crystal, case, functional, remark, "Si 2p3/2 binding energy (referenced to the vacuum level of the adsorbate-free surface, calibrated to one measured line) [eV]", XPS chemical shift of Si 2p3/2 from the substrate component [eV]
adsorbate-free Si(100) with buckled Si-Si dimers in a p(2×2) arrangement, "surface Si atom (bonded to 3 Si, and to Br of the adsorbate; 0.3 Å below the adsorbate-free surface's top heavy atom; one of 2 alike) beside reacted Br2 (split into 2 × Br (on Si)), coverage 0.85 per nm²", PBEsol ΔSCF on r2SCAN+rVV10 geometries, "its lab check passed, but had no case like this; other products may be lower", 104.98, 0.64
amorphous SiO2 with 4.1 OH per nm², "surface Si atom (bonded to 3 O, and to F of the adsorbate; 1.2 Å below the adsorbate-free surface's top heavy atom; one of 2 alike) beside reacted NF3 (split into FNO (with O from the slab, with no bond to the surface) and 2 × F (on Si)), coverage 0.69 per nm²", PBEsol ΔSCF on r2SCAN+rVV10 geometries, "its lab check passed, but had no case like this; one small patch, and a learned potential made the glass; the surface is metastable, as it has a lower form; other products may be lower", 108.92, 0.33